Computed values

- P substituting for Ni at the Σ5 (310)[001] symmetric tilt grain boundary in NiAl with the CsCl structure, area per solute atom of 0.78 nm²: r²SCAN (remark: not checked against measurements; the host has moments that may be an artifact) Rice-Wang change in work of separation per solute atom, solute at its most stable site on either fracture surface (negative if embrittling) -1.41 eV, change in the Griffith work of interfacial separation due to the solute (most stable site on either fracture surface) -0.29 J m-2, ΔE_seg,surf vs substitutional site in bulk NiAl, most stable site on either fracture surface, negative if bound -3.57 eV
- an extra O atom in amorphous Ta4N5, in one cell, at the most stable site, with nearby atoms Ta 1.97, Ta 2.15, Ta 2.20 Å away, without zero-point energy: RPBE on rescaled r2SCAN geometries (remark: not checked against measurements; a most stable site has a host atom moved to another place, and a lower one may have been missed; a learned potential made the glass) incorporation energy per atom at the most stable site (triplet O2 gas reference) -4.01 eV
- α-cristobalite SiO2(101) with 4.9 single silanols per nm², reaction O-SiMe2(NMe2)* + H2O + H2O → O-SiMe2(OH)* + HNMe2 + H2O (co-reactant's ligand exchange; following O-H* + SiMe2(NMe2)2 → O-SiMe2(NMe2)* + HNMe2; the grafted Si is bonded to one O of the surface), 1.63 nm² cell: ωB97M-V//r2SCAN+rVV10 (remark: r2SCAN+rVV10 missed its lab check on barriers) activation energy from the adsorbed state 0.71 eV, apparent barrier referenced to separated reactants -0.02 eV, reverse barrier from the adsorbed products 1.16 eV, overall kinetic barrier for reaction and desorption (largest cumulative climb between any state and a later one) 0.91 eV
- intermediate of the gas-phase ligand exchange ScCp2Cl + AlH3 → ScHCp2 + AlH2Cl, spin singlet, original and newly formed bonds coexisting: ωB97X-D3(BJ) length of the Sc–Cl bond that is cleaved in the reaction 2.56 Å, Mayer bond order of the Sc–Cl bond broken in the reaction 0.54, length of the Al–H bond that is cleaved in the reaction 1.66 Å, Mayer bond order of the Al–H bond broken in the reaction 0.56, separation of the scandium and hydrogen atoms between which the reaction forms a bond 1.98 Å, MBO(Sc–H) for the bond formed during the reaction 0.39